First-principles data

r2SCAN+U predicts that Mg30CrVO32 (P4/mmm) has a formation enthalpy of -3.0 eV atom⁻¹.